DFT results

Crystal, Space group, Method, Elastic Debye temperature θD [K]
Sr2Pd3, Cmce, DFT-PBEsol, 225.4
Sc4CN, C2/m, DFT-PBEsol, 534.5
La4AgAu3Si4, Imm2, DFT-r2SCAN, 275.7
Fe2SiGe, P4/mmm, MACE-MPA-0 (machine-learned potential), 557.9
K5RbBr6, Cm, DFT-HSE06, 156.9
HfTiTe4, Imma, DFT-PBEsol, 170.9
Ba4AgAuO4F2, C2/m, DFT-HSE06, 175.5
TaWN, P3m1, DFT-PBEsol, 358.0
Rh5NiIn6, P2/m, DFT-PBEsol, 312.3
TaPt4, I4/m, DFT-PBEsol, 303.6
Ta2MoMnRu2, I4mm, DFT-PBEsol, 351.8
Sn2Pb3STe4, Imm2, PET-MAD-S 1.6 (machine-learned potential), 157.6